First-principles data

Compound	Symmetry	Case	Theory	Remark	Result	expt.
LaFBr2	P63/mmc	+1.5% uniaxial strain along [11-20]	HSE06+D3	-	E_strain 1.252 meV/atom; uniaxial stress (tension positive) 0.971 GPa	-
InAuSe4	C2/m	-	DFT (PBEsol)	without LO-TO splitting	highest phonon wavenumber at q = 0 (without LO–TO splitting) 225 1/cm	-
Ga4AlN2As3	R3m	-0.5% biaxial strain in the (0001) plane	r2SCAN meta-GGA	-	V/N 18 Å3/atom	-
Cd2Zn3S2Se3	Imm2	-0.75% uniaxial strain along [010]	r2SCAN meta-GGA	without LO-TO splitting	highest phonon wavenumber at q = 0 (without LO–TO splitting) 303 1/cm	-
AlWTi	P63/mmc	-	PET-MAD-S 1.6 (machine-learned potential)	-	Voigt–Reuss–Hill shear modulus 91.13 GPa; Hill-averaged Young's modulus 230.6 GPa; elastic constant C11 312.7 GPa; elastic constant C12 134.9 GPa; elastic constant C13 30.11 GPa; elastic constant C33 459.9 GPa	-
CdSe	P42/mnm	-	HSE06 hybrid DFT	without LO-TO splitting	highest phonon wavenumber at q = 0 (without LO–TO splitting) 190 1/cm	-
ordered Mg0.5Zn1.5GeO4	R-3m	-	HLE16	-	hole eff. mass (directional harmonic avg.) 1.518 m0	-
NbAlCa2O6	I4/m	-	r2SCAN meta-GGA	-	ε(0) 29	CaAl0.5Nb0.5O3 (alloy, P21/c): static permittivity 23
Al5Nb3	Cmmm	-	GAM	without LO-TO splitting	highest phonon wavenumber at q = 0 (without LO–TO splitting) 378 1/cm	-
SnPd2Nb	Fm-3m	-	vdW-DF3-opt2	-	formation energy from the elements -0.3 eV atom⁻¹	-
Mo6RhAl	Pm-3	-	DFT-LDA	-	calculated band gap 0.0 eV	-
Au4YMg3	P4/mmm	-	DFT (PBEsol)	-	V/N 19 Å3/atom	-
In3GaAlAs5	R3m	-	HSE06 hybrid DFT	-	calculated band gap 0.6 eV	-
CuI	Cmme	-	HSE06+D3(BJ)	-	calculated band gap 2.9 eV	CuI (zincblende, F-43m): band gap 3.1 eV
ZnCsP	P63/mmc	-	DFT (PBEsol)	-	elastic constant C13 9.61 GPa; elastic constant C33 64.70 GPa; elastic constant C44 16.61 GPa; Poisson's ratio (Hill) 0.223; longitudinal acoustic velocity (polycrystalline average) 3.977 km s⁻¹; isotropic aggregate VS 2.374 km s⁻¹	-
In3P2As	P-3m1	-1% uniaxial strain along [0001]	DFT (PBEsol)	-	density of states within about 0.2 eV of the Fermi energy 0.469 states/eV per atom; Drude plasma energy ħω_p averaged over directions 6.290 eV; ωp (basal plane) 6.278 eV; intraband plasma energy for polarisation parallel to the c axis 6.312 eV; orientationally averaged ρλ figure of merit 10.65 10⁻¹⁶ Ω m²; product of resistivity and electron mean free path in the ab plane 10.79 10⁻¹⁶ Ω m²	-
PbNa2GeSe4	Cm	+2.25% biaxial strain in the (010) plane, other dimensions held	DFT (PBEsol)	-	minimum optical phonon frequency ω_min at the Γ point (imaginary modes negative) 29.04 1/cm	-
AgZn2Nb	P4/mmm	on the lattice of NbAu2Ag	HSE06 hybrid DFT	-	density of states within about 0.2 eV of the Fermi energy 0.322 states/eV per atom; mean Fermi velocity ⟨vF⟩ 6.758 10⁵ m/s	-
CdRb2F6	Fm-3m	-	vdW-DF-cx	without LO-TO splitting	highest phonon wavenumber at q = 0 (without LO–TO splitting) 430 1/cm	-
BaSrMg2	P4/mmm	-	MACE-MPA-0 (machine-learned potential)	-	V/N 39 Å3/atom	-
Na3CdF6	R3	-	r2SCAN meta-GGA	-	minimum optical phonon frequency ω_min at the Γ point (imaginary modes negative) 126.0 1/cm	-
alpha-ThSi2-type LaSi2	-	-	DFT-LDA	-	formation energy from the elements -0.7 eV atom⁻¹	formation enthalpy -183 kJ/mol (298 K)
CuAgSb	F-43m	-	r2SCAN meta-GGA	-	density of states within about 0.2 eV of the Fermi energy 0.332 states/eV per atom; mean Fermi velocity ⟨vF⟩ 10.17 10⁵ m/s	-
VNb5	C2/m	-	HSE06 hybrid DFT	-	density of states within about 0.2 eV of the Fermi energy 1.111 states/eV per atom	-